Calculated properties

Within GGA-PBEsol, a tetragonal intermetallic RuPt8(1 1 0) slab (space group I4/mmm) (17.6-Å-thick slab) is found to have a work function Φ of 5.7 eV.
a tetragonal intermetallic La2Zn2In(1 0 0) slab (space group P4/mbm) (14.4-Å-thick slab) was studied in AM05, where its work function Φ equals 2.1 eV.
Within LDA, a cubic intermetallic VMnAl2(1 1 0) slab (space group F-43m) (12.4-Å-thick slab) (remark: doubtful) is found to have a work function Φ of 4.6 eV.
Within HSE, a monoclinic platinum boride Pt5B2(1 1 0) slab (space group C2/c) (9.0-Å-thick slab) is found to have a work function Φ of 5.1 eV.
Within LDA, a tetragonal intermetallic TaCo2Ni(1 0 0) slab (space group I-4m2) (9.0-Å-thick slab) is found to have a work function Φ of 4.7 eV.
Within SOGGA, a tetragonal intermetallic BaSr2Zn(1 1 0) slab (space group P4/mmm) (8.4-Å-thick slab) is found to have a work function Φ of 2.5 eV.
a trigonal barium yttrium sulfide BaY2S3(10-10) slab (space group P-3m1) (3.4-Å-thick slab) was studied in r²SCAN, where its work function Φ equals 3.7 eV.
Within GGA-PBEsol, a (110) film of MnNi3Ga (about 8 Å thick (on the ordered crystal's own axes), with Au for the outermost Ni) is found to have a work function Φ of 4.7 eV.
Within HSE, a tetragonal hafnium copper phosphide Hf4CuP(1 0 1) slab (space group P4/mcc) (4.0-Å-thick slab) is found to have a work function Φ of 3.6 eV.
Within PBEsol+SOC, a tetragonal barium nickel oxide Ba3Ni2O6(1 0 1) slab (space group I4/mmm) (3.8-Å-thick slab) is found to have a work function Φ of 3.8 eV.
a tetragonal intermetallic Ca3MgIn4(1 1 0) slab (space group P4/mmm) (13.1-Å-thick slab) was studied in r2SCAN+D3(BJ) (remark: doubtful: the cell's symmetry or starting geometry may have kept it from a lower structure), where its work function Φ equals 3.4 eV.
an orthorhombic intermetallic CoPt3Ni3(0 1 0) slab (space group Imm2) (9.0-Å-thick slab) was studied in LDA, where its work function Φ equals 5.3 eV.
Within GGA-PBEsol, an orthorhombic intermetallic CeAl(1 1 0) slab (space group Cmcm) (8.6-Å-thick slab) is found to have a work function Φ of 3.0 eV.
Within LDA, an orthorhombic lanthanum cobalt germanide LaCoGe2(0 0 1) slab (space group Cmcm) (8.4-Å-thick slab) is found to have a work function Φ of 4.0 eV.
Within HISS+SOC, a (110) slab of intermetallic MgYAuCu (ca. 7 Å thick, outermost gold exchanged for palladium) (remark: doubtful) is found to have a work function Φ of 3.3 eV.
Within LDA, a cubic tantalum aluminum carbide Ta3Al2C(0 0 1) slab (space group P4132) (7.0-Å-thick slab) is found to have a work function Φ of 4.0 eV.
Within r2SCAN+rVV10, a tetragonal intermetallic Zr4MnRh3(1 1 0) slab (space group P4/mmm) (6.8-Å-thick slab) is found to have a work function Φ of 4.0 eV.
Within r²SCAN, a rhombohedral intermetallic Mg8ScPt6(11-20) slab (space group R-3) (7.7-Å-thick slab) is found to have a work function Φ of 4.0 eV.
Within r²SCAN, a tetragonal intermetallic RuCo2Cu(1 0 0) slab (space group I-4m2) (3.5-Å-thick slab) is found to have a work function Φ of 4.6 eV.
A two-dimensional (2D) nanosheet of monoclinic zirconium niobium selenide ZrNbSe4 (space group P2/m) (number of layers: 2) was studied in v2-sregTM, where its work function Φ equals 5.2 eV.
a tetragonal BaSrCa2Sb2O(1 0 0) slab (space group I4mm) (12.0-Å-thick slab) was studied in LDA, where its work function Φ equals 3.2 eV.
Within r²SCAN, an orthorhombic zirconium boride Zr3B4(1 0 0) slab (space group Immm) (8.0-Å-thick slab) is found to have a work function Φ of 3.4 eV.
Within HSE, the (10-10) surface of PdNi3 (space group R-3m) (5.2 Å film) (remark: doubtful) is found to have a work function Φ of 4.4 eV.
a hexagonal intermetallic HfCuZn(10-10) slab (space group P-62m) (11.7-Å-thick slab) was studied in r²SCAN, where its work function Φ equals 3.9 eV.